Computed values

wurtzite aluminium nitride [#186], Zn_Al–Y_Al, charge +1, spin 1, about C1 symmetry, nucleus: N with 3 Al at 1.86 to 1.90 Å and 1 Zn at 1.93 Å, 2.95 Å from the atom with the most spin by DFT-HSE06 → nitrogen-14 hyperfine interaction tensor eigenvalue closest to zero 0.76 MHz, intermediate-magnitude principal value of the ¹⁴N hyperfine tensor -1.34 MHz, A(¹⁴N) principal value (largest in magnitude) 12.4 MHz, core-polarization contribution to the ¹⁴N isotropic hyperfine coupling constant -5.17 MHz